When orthorhombic InCd$_{3}$ (Immm, orthorhombic) is calculated with DFT-PBEsol, the density of states within about 0.2 eV of the Fermi energy is 0.317 states/eV per atom and the average Fermi velocity is 12.45 10⁵ m/s.

We ran AM05 on tetragonal TaBiBa$_{2}$O$_{6}$ (P4/mmm, tetragonal) and found that its density of states within about 0.2 eV of the Fermi energy is 0.091 states/eV per atom.

We ran DFT-PBEsol on tetragonal NiFeLi$_{2}$O$_{4}$ (I$\bar{4}$m2, tetragonal) (biaxial ε$_{∥}$ = -1.6%, (110) plane) (remark: doubtful) and found that its density of states within about 0.2 eV of the Fermi energy is 0.619 states/eV per atom.

When hcp Ag (P6$_{3}$/mmc, hexagonal) is calculated with RPBE, the density of states within about 0.2 eV of the Fermi energy is 0.287 states/eV per atom and the average Fermi velocity is 13.58 10⁵ m/s.